DFT-r2SCAN run on delafossite CuScO2 (R-3m) finished: bulk elastic modulus = 150 GPa